diamond cubic Si (space group Fd-3m), Mn on Si's site, charge +1, spin 1, about Td symmetry, nucleus: Si with 4 Si at 2.35 to 2.36 Å, 3.88 Å from the atom with the most spin, mean of 12 alike by r²SCAN on HSE06 geometries (remark: may be spin-contaminated; the isotropic part lacks core polarization) → Si-29 contact hyperfine constant -5.23 MHz, axial component b of the ²⁹Si hyperfine tensor (A∥ = a + 2b) 0.45 MHz